Simulation summary

With PBEsol ΔSCF on r2SCAN+rVV10 geometries, we obtain for a surface Ta atom (bonded to 5 N, and to N of the adsorbate; 0.1 Å below the adsorbate-free surface's top heavy atom) beside intact adsorbed N2O on bare cubic TaN(100), distorted (coverage 0.65 per nm²) (remark: its lab check passed, but had no case like this; the thin slab distorts; the surface is metastable, as it has a lower form; the slab is probably too thin, so it may be 0.4 eV off; at best metastable, as a reacted form is lower) a Ta 4f7/2 binding energy shift relative to the substrate peak of 0.18 eV.
Calculations on the gas-phase abstraction Rh(acac)(cod) + OH → Rh(CH3C(O)CHC(CH2)O)(cod) + H2O (acac: acetylacetonate, cod: 1,5-cyclooctadiene) with PW6B95-D3(BJ)//ωB97X-D3(BJ) (remark: the same calculation in ωB97M-V missed its lab check on activation energies; part of the path wasn't followed, so the barrier may be higher) yield a doublet TS enthalpy relative to isolated reactants (T = 298 K) of -13.8 kJ/mol.
With r2SCAN+rVV10, we obtain for the band of the symmetric Si-O stretch of O bonded to C and Si (mixed with the skeletal bend at Si bonded to C and three O; one mode per cell) at the reacting site after the step O-H* + Si(nPr)(OMe)3 → O-Si(nPr)(OMe)2* + MeOH on α-cristobalite SiO2(101) with 4.9 single silanols per nm² (1.6 nm² cell) (remark: not checked against measurements; the product may have lower forms) an infrared intensity per cell for polarization perpendicular to the surface of 25 km/mol.
Calculations on the gas-phase reaction BHF2 → BF2 + H with a collision-limit estimate on PBE0-D3(BJ) (remark: not checked against measurements) yield a log10 of an upper bound on the high-pressure rate constant in s⁻¹ at 200 °C of -31.3, a log10 of an upper bound on the high-pressure rate constant in s⁻¹ at 300 °C of -22.9 and a log10 of an upper bound on the high-pressure rate constant in s⁻¹ at 400 °C of -17.0.
With optB88-vdW//rev-vdW-DF2, we obtain for the reaction Ru(C6H6)(chd)* → Ru(chd)* + C6H6* on Ru/Si-terminated CsCl-type RuSi(110) (chd: 1,3-cyclohexadiene) (remark: this method puts whole depositions too far uphill) a reaction energy with each species adsorbed separately of -1.42 eV.
Calculations on a free-standing 0.84 nm thick (10-10) film of MoP (P-6m2) (6 atomic layers, unlike faces with the top one P-terminated, with 9.7 N atoms/nm² adsorbed in an ordered layer on the top face, 300 K, current along [0001]) with PBEsol on rescaled r2SCAN geometries (remark: not checked against measurements) yield a Sharvin conductance per width G$_{Sh}$/W at a Fermi-level offset of -0.2 eV of 7.03 G₀/nm, a Sharvin conductance per width G$_{Sh}$/W at a Fermi-level offset of -0.1 eV of 6.41 G₀/nm, a Sharvin conductance per width G$_{Sh}$/W at a Fermi-level offset of +0.1 eV of 7.37 G₀/nm and a Sharvin conductance per width G$_{Sh}$/W at a Fermi-level offset of +0.2 eV of 8.23 G₀/nm.
Calculations on the second transition state in the aqueous cleavage of the Ti-N bond of Ti(OH)3-NH2 (a cluster model of the oxidised surface of a nitride of Ti) by HF with H3O⁺ (3 further explicit waters, etchant at 1 mol/L, its parts already together, a path on which the metal first binds the new group; at this point: Ti-N breaks and H transfer) with B3LYP-D4/C-PCM yield a titanium–nitrogen separation along the bond to the leaving group of 2.963 angstrom and a magnitude of the imaginary wavenumber of 142 cm^-1.
Calculations on a surface Zn atom (bonded to 4 O; 1.8 Å below the adsorbate-free surface's top heavy atom) beside reacted GaEt3 (split into C4H10Ga (on O) and C2H5 (on Ga)) on bare amorphous InGaZnO4 (coverage 0.86 per nm²) with r2SCAN ΔSCF on r2SCAN+rVV10 geometries (remark: its lab check passed, but had no case like this; one small patch, and a learned potential made the glass; its calibration, in a metal, may not carry over; other products may be lower) yield a Zn 2p3/2 binding energy (referenced to the vacuum level of the adsorbate-free surface, calibrated to one measured line) of 1027.51 eV.
With TASK, we obtain for ZrCo$_{2}$Si$_{2}$ (No. 139) (remark: not checked against measurements) an areal ballistic conductance for transport normal to the (001) plane of 0.735 ×10¹⁵ S/m², an areal ballistic conductance for transport normal to the (100) plane of 0.497 ×10¹⁵ S/m², an areal ballistic conductance for transport normal to the (110) plane of 0.481 ×10¹⁵ S/m², an areal ballistic conductance for transport normal to the (101) plane of 0.534 ×10¹⁵ S/m², an areal ballistic conductance for transport normal to the (111) plane of 0.508 ×10¹⁵ S/m² and a ⟨G/A⟩ in the ballistic limit, averaged over all plane normals of 0.585 ×10¹⁵ S/m².
Calculations on aluminum(III) oxide (No. 167) (corundum-type structure, in tension along [2-1-13], other stresses relaxed) with DFT (r2SCAN) yield a min. Al-O distance at max. stress (neighbors defined at zero strain) of 1.83 angstrom and a largest separation of initially neighbouring aluminum and oxygen atoms at the highest stress reached of 2.33 angstrom.
Calculations on the reaction Si-O + H2 → Si-H + H-O of one molecule with one Si-O bond in amorphous organosilicate dielectric (SiCOH) averaging 0.67 methyl groups per silicon atom (simulated as Si$_{27}$C$_{18}$O$_{45}$H$_{54}$) (at the bond with the lowest transition state found) with r2SCAN on r2SCAN+rVV10 geometries (remark: barely checked against measurements; the glass is a bond-switching model; probably about 0.2 eV too low, to judge by coupled cluster on molecules) yield a ΔE‡ relative to the molecule's lowest minimum beside the bond of 2.37 eV.
Calculations on gaseous Cu(acac)(OH2) (name: (acetylacetonato)(aqua)copper) with binary-encounter-Bethe (BEB) theory on Hartree-Fock orbitals with an ωB97M-V threshold (remark: not checked against measurements; its ionization threshold is unsure; Hartree-Fock's electronic state may differ from DFT's) yield an electron-impact ionization rate constant (Maxwellian EEDF, T$_{e}$ = 2 eV) of 7.3e-16 m³/s, an electron-impact ionization rate constant (Maxwellian EEDF, T$_{e}$ = 3 eV) of 4.2e-15 m³/s, an electron-impact ionization rate constant (Maxwellian EEDF, T$_{e}$ = 5 eV) of 2.3e-14 m³/s and an electron-impact ionization rate constant (Maxwellian EEDF, T$_{e}$ = 10 eV) of 1.2e-13 m³/s.
With ωB97M-V//ωB97X-D3(BJ), we obtain for the gas-phase dissociation Co(MeCp)(CO)⁺ → Co(CO)⁺ + MeCp (remark: not checked against measurements; a ground state's spin is unsure) an energy of dissociation at 0 K of 3.30 eV.
With scalar-relativistic Hartree-Fock, we obtain for an isolated system of two neutral bismuth atoms (lowest electronic state found, classical scattering by the repulsive part of the potential, by centre-of-mass energy) (remark: not checked against measurements) a MTCS at 100 eV of 6.66 Å², a MTCS at 300 eV of 4.43 Å², a MTCS at 1000 eV of 2.64 Å² and a MTCS at 3000 eV of 1.50 Å².
With LC-ωPBE-D3(BJ)/SMD//B3LYP-D4, we obtain for neutral aqueous hydrolysis of Si(OH)$_{3}$–OSi(OH)$_{3}$ (a cluster mimicking SiO$_{2}$) at the Si–O bond (3 further explicit waters, in pure water, associative path) (remark: this method missed its lab check; in ωB97M-V/SMD it lies below a neighboring minimum, so is no barrier from that side) a first transition-state Gibbs energy referenced to infinitely separated reactants (silicon–oxygen bond formation and 2 hydrogen transfers, 25 °C) of 72.3 kJ/mol and a relative Gibbs energy of TS2 (Si-O cleavage and H transfer, 25 °C, separated reactants = 0) of 75.2 kJ/mol.
With optB88-vdW//rev-vdW-DF2, we obtain for the H-transfer step from adsorbed N(CH$_{3}$)$_{2}$ to the Ru(0001) surface, N(CH$_{3}$)$_{2}$* → CH$_{3}$NCH$_{2}$* + H* (remark: not checked against measurements) a reaction energy with each species adsorbed separately of -0.30 eV.
With DFT (r2SCAN), we obtain for an In atom (bonded to 4 O and 1 H; to 5 O without the defect; 1.99 Å from the defect) at an O vacancy holding one H (charge -1; as H on metal; the missing O was bonded to 3 In; nearest metals In at 1.9 Å, In at 2.0 Å, In at 2.4 Å, In at 2.7 Å and Zn at 4.0 Å) in amorphous In-Zn-O with In:Zn = 5:1 (remark: such values missed their lab check, which had only other elements; a learned potential made the glass; the structure isn't a minimum in HSE06; it may ionize in a larger cell; metals trap two of the electrons, and in HSE06 such forms are almost never as stable as charge +1) a ¹¹⁵In quadrupolar coupling constant C_Q of 188 MHz and an asymmetry parameter η of the electric field gradient tensor of 0.89.
With DFT (r2SCAN), we obtain for an ordered substitutional alloy with Ga occupying 1/2 of the Al sites in aluminium nitride (No. 186) (wurtzite structure, neutral AlGaN2 cell of symmetry P3m1, Ga fills whole (0001) planes, in tension along [0001], other stresses relaxed) a Cauchy stress at 15% tensile strain of 38.0 GPa, a Cauchy stress at 16.2% tensile strain of 37.4 GPa and a Cauchy stress at 17.5% tensile strain of 34.9 GPa.
With PW6B95-D3(BJ)//ωB97X-D3(BJ), we obtain for the reactant complex of the gas-phase ligand exchange IrF6 + BH3 → IrHF5 + BH2F (quartet) (remark: not checked against measurements; strong spin-orbit coupling is left out) a relative enthalpy at 298 K (vs. separated reactants) of -87.2 kJ/mol.
With ωB97M-V/SMD//B3LYP-D4, we obtain for the second transition state in the aqueous cleavage of the Si-Si bond of SiH(SiH3)F-SiH3 (a cluster model of silicon) by OH⁻ (3 further explicit waters, etchant at 1 mol/L, associative path; at this point: Si-Si breaks) a Wiberg bond order between the central Si and the leaving Si of 0.29, an IAO atomic charge at the Si centre of 1.18 e and an IAO charge on the leaving Si of -0.20 e.
Calculations on gaseous Os(OH)3⁺ (triplet, cation of: trihydroxoosmium) with r2SCAN-D4//ωB97X-D3(BJ) (remark: the singlet is spin-contaminated, so the true gap is probably about twice this) yield an electronic energy difference (singlet minus triplet) of 0.31 eV.
With LAK, we obtain for Sc$_{2}$Pt$_{3}$Si$_{2}$ (No. 55) (r2SCAN structure, axes c < a < b) an areal ballistic conductance for transport normal to the (001) plane of 0.175 ×10¹⁵ S/m², an areal ballistic conductance for transport normal to the (100) plane of 0.0795 ×10¹⁵ S/m², an areal ballistic conductance for transport normal to the (010) plane of 0.135 ×10¹⁵ S/m², an areal ballistic conductance for transport normal to the (110) plane of 0.106 ×10¹⁵ S/m², an areal ballistic conductance for transport normal to the (101) plane of 0.156 ×10¹⁵ S/m² and an areal ballistic conductance for transport normal to the (011) plane of 0.173 ×10¹⁵ S/m².
With ωB97M-V//ωB97X-D3(BJ), we obtain for the gas-phase dissociative ionization e⁻ + WCpH → WH + Cp⁺ + 2 e⁻ (remark: not checked against measurements) a thermodynamic threshold energy at 0 K of 12.45 eV.
Calculations on Hf$_{0.5}$Zr$_{0.5}$O$_{2}$ with the monoclinic P21/c structure, Sc acceptors on 6.25% of the cation sublattice, O-site vacancies (1.56%) providing charge compensation (clamped to the polar phase's (001) plane at 0% biaxial strain, in its own lowest orientation, one quasi-random Hf15Zr15Sc2O63 cell) with r2SCAN+rVV10 (remark: not checked against measurements) yield a mean strain-clamped static permittivity, electronic plus ionic of 18.2, a clamped static out-of-plane κ for the long axis along the film normal and the 2-fold axis in the film plane of 15.5, a mean optical dielectric constant of 4.71, an ε$_{min}$^S (static, smallest principal value) of 15.2, an intermediate principal static dielectric constant at constant strain of 19.5 and a greatest principal value of the static relative permittivity tensor at zero strain change of 19.9.
Calculations on the nitrogen–nitrogen complex ($\mathrm{N_{i}}$–$\mathrm{N_{i}}$) in wurtzite gallium mononitride (charge +2, Cs symmetry, local vibrational mode: the 3rd highest of 8 found about its light atoms, mainly a stretch of N-N) with RPBE at r2SCAN's lattice (remark: the defect has a further local mode, which wasn't calculated) yield a harmonic frequency of 1128 cm^-1.
With r2SCAN+rVV10, we obtain for the reaction Si-C + HF → Si-F + H-C of one molecule with one Si-C bond in amorphous organosilicate dielectric (SiCOH) with a CH$_{2}$ bridge fraction of 0.25 (model composition Si$_{32}$C$_{16}$O$_{48}$H$_{32}$) (at one 1.86 Å bond picked as typical, with the attacked Si bonded to 2 O and 2 C, and the leaving C to 2 H and 2 Si at angles of 108°, 110° and 118° to the bond, at the transition state) (remark: the glass is a bond-switching model) an imaginary-mode wavenumber with the rest of the host held rigid of 567 cm^-1, a distance between the attacked Si and the leaving C of 2.19 angstrom, a r(Si_attacked–F_molecule) of 2.02 angstrom, a distance between the F of the molecule and the transferred H of 1.27 angstrom and a leaving C–transferred H separation of 1.26 angstrom.
Calculations on a substitutional hydrogen impurity at the nitrogen site in ordered Ga$_{0.125}$Al$_{0.875}$N (No. 8) (an ordered alloy, on the 4b site with 3 Al + 1 Ga neighbours at a mean 1.90 Å, in the growth that favours it most, with chemical potentials relative to the elements of -0.71 eV for H and -1.3 eV for N) with r2SCAN with HSE06 band edges (remark: the defect may not keep this charge in a larger cell; an unsure finite-size correction; not checked against measurements) yield a formation energy at the VBM for charge state -3 of 20.24 eV.
With LAK on r2SCAN geometries, we obtain for an O atom (bonded to 1 In and 2 Zn; to 2 In and 2 Zn without the defect; 2.71 Å from the defect) at an O vacancy holding one H (charge -1; as H on metal; the missing O was bonded to 3 In and 1 Zn; nearest metals In at 1.9 Å, In at 2.2 Å, In at 2.2 Å, In at 2.4 Å and Zn at 2.9 Å) in amorphous In-Ga-Zn oxide (In:Ga:Zn = 4:2:3) (remark: such values missed their lab check; a learned potential made the glass; it may ionize in a larger cell; metals trap two of the electrons, and in HSE06 such forms are almost never as stable as charge +1) a ¹⁷O NMR quadrupolar coupling parameter C_Q of 3.59 MHz.
With BEEF-vdW on rev-vdW-DF2 geometries, we obtain for an ordered monolayer of the amine C4H11N (R-NH2 → RNH2*, R = butyl) on bare monoclinic WO3(001) (remark: this kind of calculation missed its lab check) an optimal packing density in terms of energy per molecule, comparing 1.84 and 3.69 of 3.69 molecules/nm².
Calculations on CH(ads) on CN-precovered Rh(111) with a CN areal density of 2.0 × 10^14 cm⁻² (1.01 nm² cell) with rev-vdW-DF2 yield a shortest C–Rh bond length between adsorbate and surface of 1.96 angstrom and an intramolecular C–H bond length of the adsorbed species of 1.10 angstrom.
With DFT (r2SCAN), we obtain for Si3Ge (P-4m2) with Sb on 2.08% of the Si sites (7.5×10²⁰ cm⁻³) (ordered alloy, periodic array of neutral dopants, site beside 2 Si and 2 Ge, at the undoped r2SCAN lattice, site symmetry mm2, no spin-orbit coupling) (remark: the same calculation in HSE06 missed its lab check; another form is close in energy, and other methods may prefer it) a theoretical E$_{g}$(doped) − E$_{g}$(undoped), taken between host-like band edges of -0.009 eV.
Calculations on W-doped InGaZnO$_{4}$ (R3m, 6.25% of In sites, 7.7×10²⁰ cm⁻³) (crystal with Ga and Zn in separate layers, periodic array of neutral dopants, at the undoped r2SCAN lattice, site symmetry 3m, no spin-orbit coupling) with TASK on r2SCAN geometries (remark: not checked against measurements; dopant states pin the Fermi level, so the carrier count is an estimate) yield a band velocity relative to the undoped band's (corrected for the array's band folding, conduction band, at the level that 0.5 electrons per dopant would reach) of 0.96, a spectral weight kept by the unfolded band (conduction band, at the level that 0.5 electrons per dopant would reach) of 92 %, a share of the band on W (conduction band, at the level that 0.5 electrons per dopant would reach) of 5.6 % and a share of the band on the replaced atom before doping (conduction band, at the level that 0.5 electrons per dopant would reach) of 1.7 %.